Simulation summary

formula  system  functional  remark  result
H3PO4-mediated Al–O bond scission in the Al2O3 model cluster Al(OH)F(H2O)-OAl(OH)2(H2O) in water  3 additional explicit H₂O, etchant at 1 mol L⁻¹, path starting with binding of the new group at the metal center  r2SCAN-D4/SMD//B3LYP-D4  this method missed its lab check; includes the metal's uptake of water; the metal may hold too few waters; forms with a further bridge, which can be much lower, were left out  Gibbs energy of the reactant complex relative to the separated reactants (25 °C) -68.5 kJ/mol; Gibbs energy of the first transition state relative to the separated reactants (Al-O forms, 25 °C) -28.9 kJ/mol; Gibbs energy of the intermediate relative to the separated reactants (with the bond whole and a new group other than water on the metal, 25 °C) -91.3 kJ/mol; Gibbs energy of the second transition state relative to the separated reactants (Al-O breaks, 25 °C) -34.6 kJ/mol; Gibbs energy of the product complex relative to the separated reactants (25 °C) -81.9 kJ/mol
the aqueous cleavage of the Si-C bond of Si(OH)3-C6H5 (a cluster model of a low-k film, as made or after a plasma) by F⁻  3 further explicit waters, etchant at 1 mol/L, associative path  ωB97M-V/SMD//B3LYP-D4  this method missed its lab check  Gibbs energy of the reactant complex relative to the separated reactants (25 °C) 17.3 kJ/mol; Gibbs energy of the first transition state relative to the separated reactants (Si-F forms, 25 °C) 46.7 kJ/mol; Gibbs energy of the intermediate relative to the separated reactants (adduct, 25 °C) 32.7 kJ/mol; Gibbs energy of the second transition state relative to the separated reactants (Si-C breaks and 2 H transfers, 25 °C) 135.9 kJ/mol; Gibbs energy of the product complex relative to the separated reactants (25 °C) -70.0 kJ/mol
aqueous H2O2 oxidizing the Si-Si bond of the silicon model cluster SiH3-SiH3  etchant 1 mol dm⁻³, 1 additional explicit solvent water, single-step oxidation  DLPNO-CCSD(T)/CBS//B3LYP-D4 plus ωB97M-V/SMD solvation  this method missed its lab check  Gibbs energy of the reactant complex relative to the separated reactants (25 °C) 28.5 kJ/mol; Gibbs energy of the transition state relative to the separated reactants (2 Si-O bonds form, Si-Si breaks and O-O breaks, 25 °C) 145.1 kJ/mol; Gibbs energy of the product complex relative to the separated reactants (25 °C) -488.6 kJ/mol
oxidation by HO2⁻(aq) of the Si-C bond of the Si(OH)F2-CH3 cluster, a model of low-k organosilicate  1 M etchant, +3 explicit H2O, multi-step oxidation  PBE0-D3(BJ)/SMD//B3LYP-D4  this method missed its lab check  Gibbs energy of the reactant complex relative to the separated reactants (25 °C) -21.8 kJ/mol; Gibbs energy of the first transition state relative to the separated reactants (Si-O forms, 25 °C) 24.2 kJ/mol; Gibbs energy of the intermediate relative to the separated reactants (adduct, 25 °C) -4.6 kJ/mol; Gibbs energy of the second transition state relative to the separated reactants (C-O forms, Si-C breaks and O-O breaks, 25 °C) 79.1 kJ/mol; Gibbs energy of the product complex relative to the separated reactants (25 °C) -351.5 kJ/mol